DFT results

[r²SCAN+rVV10] Fe2Ga2S5 (iron gallium sulfide) (P-3m1, trigonal), +2.4% uniaxial strain along [11-20] (remark: not the ground state): magnetization M = 0.89 μB/atom
[r²SCAN-L] Cu3Ti (Fm-3m): density of states within about 0.2 eV of the Fermi energy = 0.782 states/eV per atom, average Fermi velocity = 3.248 10⁵ m/s
[r²SCAN] intermetallic TiMo5 (P-3m1, trigonal) (remark: doubtful): density of states within about 0.2 eV of the Fermi energy = 0.481 states/eV per atom
[PBEsol] BaFeRhP2 (barium iron rhodium phosphide) (I-4m2, tetragonal), -0.5% uniaxial strain along [001]: mean atomic volume = 18.2 Å³ per atom
[r²SCAN] Al4Se3S2 (C2/m, monoclinic): min. optical phonon freq. at Γ (imag. as negative) = 99.29 cm^-1
[PBEsol] Sn5PbTe6 (tin lead telluride) (P-31m, trigonal): density of states within about 0.4 eV of the Fermi energy = 0.222 states/eV per atom, isotropic shear modulus μ (Hill approximation) = 19.11 GPa, aggregate Young's modulus Y (VRH) = 49.77 GPa, highest zone-center phonon frequency of the computed cell = 129.2 cm^-1, ΔE_mix vs. P63/mmc PbTe and P63/mmc SnTe = 1.816 meV atom⁻¹, Poisson's ratio (Voigt–Reuss–Hill average) = 0.302
[r²SCAN+rVV10] SnBi4O7 (tin bismuth oxide) (P-3m1, trigonal) (remark: without LO-TO splitting): highest-frequency Γ mode without LO–TO splitting = 388 cm^-1
[r²SCAN] gamma-titanium monoaluminide (P4/mmm, tetragonal), -3% uniaxial strain along [001] (remark: without LO-TO splitting): highest-frequency Γ mode without LO–TO splitting = 330 cm^-1